Simulation summary

When a neutral vacancy on the oxygen sublattice in MnPbTeO6 (space group P312, trigonal) (cell size N_atoms = 27) is calculated with DSH (remark: not the ground state), the computed largest eigenvalue gap in the neighborhood of the Fermi level is 1.408 eV, the computed energy gap between occupied and unoccupied states is 1.408 eV, the total spin magnetic moment of the cell is 9 Bohr magnetons and the maximum local spin moment is 3.228 Bohr magnetons.
When an Al2WO6(11-20) slab (space group P-31m, trigonal) (film 9.5 angstroms in thickness) is calculated with PET-OMAD-S (machine-learned potential), the E_surf is 1.4 J/m2.
When a neutral phosphorus-on-arsenic antisite defect in Al6P2AsSb3 (space group P3m1, trigonal) (cell size N_atoms = 48) is calculated with DFT-r2SCAN, the computed largest eigenvalue gap in the neighborhood of the Fermi level is 0.625 eV and the computed energy gap between occupied and unoccupied states is 0.625 eV.
We ran DFT-HSE06 on a BeCd4SSe4(11-20) slab (space group R3m, rhombohedral) (film 4.1 angstroms in thickness) and found that its computed VBM–CBM gap is 3.1 eV.